Simulation summary

Q: What does r2SCAN+U give for Ti2VO5 (C2/c, monoclinic)?
A: The largest spin moment within a sphere is 2.02 μB and the best other order less best altermagnet is -5.2 meV per magnetic atom.

Task: estimate the r2SCAN+rVV10 result for Ga2SnBi2 (I4/mmm, tetragonal).
Answer: mean Bader charge (Ga) -0.02 e, mean Bader charge (Sn) 0.09 e and mean Bader charge (Bi) -0.03 e